First-principles data

half-Heusler BiNiSc / LDA / V/N: 19.0 Å³ per atom
Al₂Ag₂SeS₃ in No. 5, ε_biax = +3% in the (001) plane, all other strains zero / PBEsol / m_h* (harmonic average over directions): 0.537 m_0 / strain energy per atom: 17.14 meV/atom / mean in-plane stress (negative in compression): 4.079 GPa
beta1-trinickel silicide / PBEsol / Fermi-surface average of v_F: 1.664 10⁵ m/s / Hill-averaged shear modulus G_H: 118.2 GPa / Hill-averaged Young's modulus: 304.7 GPa / stiffness matrix element C11: 354.7 GPa / stiffness matrix element C12: 184.6 GPa / stiffness matrix element C44: 147.3 GPa; vs experiment: Young's modulus 139.3 GPa
TaMoS2Se2 in P3m1 / r²SCAN+rVV10 (remark: doubtful: it includes the strain energy of another functional's geometry) / heat of formation: -0.97 eV/atom
RbNaBi2F8 in P2/m / PBEsol / computed bandgap: 4.48 eV
manganese diselenide in No. 205 / PBEsol (remark: not the ground state) / magnetic moment: 0.34 Bohr magnetons per atom; vs experiment: MnSe2 (P-3m1): saturation moment per atom 1.3 μB (monolayer, film, approximate, MBE-grown on GaSe-seeded GaAs)
beta-cobalt monoaluminide, (001) biaxial strain, ε = +1% / PBE (remark: without LO-TO splitting) / maximum zone-center phonon frequency (no LO-TO splitting): 320 cm-1
AlNiLi₂O₄ in No. 12, (001) biaxial strain, ε = -1.5% / PBEsol / longest Al bond length in the first coordination shell: 1.908 Å / out-of-plane strain normal to (001): 0.986 %
HfZrSi2O8 in I-4m2 / PBE / computed lowest direct band-gap energy E_dir: 5.031 eV
tetragonal zirconium(IV) oxide / HSE06@PBE / computed bandgap: 6.12 eV; vs experiment: band gap 5.8 eV (tetragonal)
W₃GeSi₅ in No. 44 / SevenNet-0 (machine-learned potential) / V/N: 14.0 Å³ per atom
ZnSnPBi in No. 24 / r2SCAN / heat of formation: -0.04 eV/atom
AlSc₂N₃ in No. 164, [0001] axis strained uniaxially by +1.6% / CHGNet 0.3.0+D3(BJ) (machine-learned potential) (remark: without LO-TO splitting) / maximum zone-center phonon frequency (no LO-TO splitting): 638 cm-1
WMoSe4, sheet, +2.25% uniaxial strain in its plane, at right angles to a shortest lattice vector, other dimensions held / PBE / min. optical phonon freq. at Γ (imag. as negative): 96.18 cm-1
rocksalt zirconium(IV) carbide / PBE / heat of formation: -0.93 eV/atom; vs experiment: formation enthalpy -188 kJ/mol, or -0.974 eV/atom (298 K)
MnHfGe in No. 189, [0001] axis strained uniaxially by +0.75% / r2SCAN / N(E) within ~0.2 eV of E_F: 0.336 states/eV per atom / spin polarization near the Fermi level: 44.89 % / highest spin moment of any atom: 3.093 μB
VFeSb in F-43m / r2SCAN / bulk modulus: 176 GPa
GeSiS₄ in No. 82, ε_biax = +2% in the (001) plane, all other strains zero / HSE06@PBE / computed lowest direct band-gap energy E_dir: 3.723 eV
Mo₄SeTe₇ in No. 156 / rev-vdW-DF2 (remark: doubtful) / average electron effective mass: 0.56 m_0
Pd₅Ge₂Si₃ in No. 12, P = 2 GPa / PBEsol / V/N: 15.2 Å³ per atom
Al₃InAs₄ in No. 8 / SevenNet-l3i5+D3(BJ) (machine-learned potential) / V/N: 24.2 Å³ per atom
Au3Sn in P-6m2, at 5 GPa / AM05 / V/N: 18.3 Å³ per atom
Al₃Cu₃AgPt₅ in No. 10 / MACE-MPA-0 (machine-learned potential) / Hill-averaged shear modulus G_H: 69.63 GPa / Hill-averaged Young's modulus: 185.3 GPa / VRH Poisson's ratio: 0.330 / longitudinal wave velocity of the polycrystalline aggregate: 4.575 km s⁻¹ / shear sound speed (polycrystalline): 2.303 km s⁻¹ / Θ_D (elastic): 316.9 K
FeCrB₈ in No. 10, ε_biax = +2.4% in the (001) plane, all other strains zero / LAK (remark: doubtful: the average over energy may be far from the value at the Fermi level itself, and can even change the other way) / N(E) within ~0.2 eV of E_F: 0.092 states/eV per atom